Computed values

MACE-MPA-0 (machine-learned potential) run on SrHfAg2Sb4 (P4mm), at p = 2 GPa finished: cell volume per atom = 24.2 Å³/atom
PBEsol run on Sc3GaAl2N6 (Cm) finished: calculated band gap = 2.53 eV
PBEsol run on PtPbSeTe (P4/mmm) (remark: doubtful) finished: ⟨v_F⟩ = 9.576 10⁵ m/s
PBE run on TiNbSi4 (Amm2), -4.5% (001) biaxial strain, out-of-plane dimension fixed finished: density of states N(E) averaged over approximately E_F ± 0.2 eV = 0.417 states/eV per atom, energy relative to the unstrained structure = 86.28 meV per atom, mean biaxial stress (tension positive) = -23.16 GPa
PBE run on HfZrS4, sheet, +3.6% uniaxial strain along a shortest lattice vector, other dimensions held finished: mean nearest-neighbour (NN) spacing = 2.562 Å, thickness between the outermost atoms = 2.833 Å, distance from sulfur to the closest atom in its first coordination shell = 2.554 Å, distance from sulfur to the furthest atom in its first coordination sphere = 2.597 Å
PBEsol run on Sr2GaNbO6 (Fm-3m) finished: cell volume per atom = 12.2 Å³/atom
PBE run on MnAuNiIn (F-43m) finished: magnetization M = 1.01 Bohr magnetons per atom
PBEsol run on K4CuP2 (R-3m), using the K4CdP2 cell parameters finished: magnetization M = 0.14 Bohr magnetons per atom